Calculated properties

compound & space group & case & method & ΔH$_f$ [eV/atom] & experimental value \\
\hline
TiTaRe & I4mm & - & DFT-r2SCAN & -0.34 & - \\
La4CuCoO8 & C2/m & - & r2SCAN+U & -2.98 & - \\
K$_2$MgSn & P6$_3$/mmc, no. 194 & - & DFT-PBE & -0.16 & - \\
TiMnPd$_2$Sb$_2$ & I$\bar{4}$2d, no. 122 & - & DFT-PBE & -0.42 & - \\
NbNI & P4/nmm & - & r2SCAN+D4 & -0.81 & - \\
CaW$_2$O$_7$ & Cmc2$_1$, no. 36 & - & DFT-r2SCAN & -2.58 & - \\
Cs5AuTe2 & P63/mmc & - & DFT-PBE & -0.83 & - \\
KAu$_3$S$_2$ & P$\bar{3}$m1, no. 164 & - & r2SCAN+rVV10 & -0.43 & - \\
YFe$_2$Ge$_3$ & Cmmm, no. 65 & - & DFT-r2SCAN & -0.12 & - \\
CoFeCr4S8 & F-43m & - & DFT-r2SCAN & -0.93 & - \\
Pd6As2Se11 & P1 & - & DFT-r2SCAN & -0.29 & - \\
Ag$_2$BiTeI$_3$ & Pm, no. 6 & - & r2SCAN+rVV10 & -0.30 & - \\
SrBiTe & Pmn2$_1$, no. 31 & - & DFT-r2SCAN & -1.30 & - \\
CsI$_4$ & I4/mmm, no. 139 & - & r2SCAN+rVV10 & -0.65 & - \\
La6Hg3Sb8 & C2 & - & r2SCAN+rVV10 & -1.03 & - \\
Be$_2$PN$_3$ & C222$_1$, no. 20 & - & DFT-r2SCAN & -1.16 & - \\
cristobalite-type AlPO$_4$ & I$\bar{4}$, no. 82 & - & DFT-PBE & -2.63 & AlPO4 (phase not stated): formation enthalpy = -1733.8 kJ/mol (single crystal, 298 K) \\
chalcopyrite-type CuFeSe$_2$ & - & - & r2SCAN+rVV10 & -0.34 & - \\
RbAgNi$_4$Se$_4$ & P4/mmm, no. 123 & - & r2SCAN+rVV10 & -0.34 & - \\
SrCa$_2$P$_2$ & P$\bar{3}$m1, no. 164 & - & HSEsol & -1.26 & - \\
Li$_2$SrTa$_2$O$_7$ & I4/mmm, no. 139 & - & DFT-r2SCAN & -3.05 & - \\
La$_2$ZnHfO$_6$ & P2$_1$/c, no. 14 & - & r2SCANh & -3.37 & - \\
Heusler MgPd$_2$In & - & - & DFT-PBE & -0.66 & - \\
CuMnF$_4$ & P2$_1$/c, no. 14 & - & r2SCAN+U & -2.41 & - \\
BaTiN2 & I-42d & - & DFT-r2SCAN & -1.47 & - \\
CaPtGe & Pnma, no. 62 & - & DFT-r2SCAN & -0.98 & - \\
BiI$_3$ & P$\bar{3}$1m, no. 162 & - & r2SCAN+rVV10 & -0.51 & BiI3 (R-3): formation enthalpy = -151 kJ/mol (298 K) \\
MgCoNi2B2 & P6222 & no spin & DFT-r2SCAN & -0.32 & - \\
Ca(OH)Cl·H$_2$O & Cm, no. 8 & - & r2SCAN+D3 & -1.81 & - \\
ZnZrF6 & Fm-3m & - & DFT-r2SCAN & -3.48 & - \\
BaNb$_2$O$_6$ & P4/mmm, no. 123 & - & DFT-r2SCAN & -3.05 & - \\
Ca$_2$SnBr$_6$ & P$\bar{3}$m1, no. 164 & - & r2SCAN+rVV10 & -1.79 & - \\